Formula; Symmetry; Functional; Remark; Energy of formation [eV per atom]
Nb5S4; I4/m; DFT (LDA); doubtful: it includes the strain energy of another functional's geometry; -1.06
HfTaNbVO8; Cmm2; DFT-PBE; -; -2.82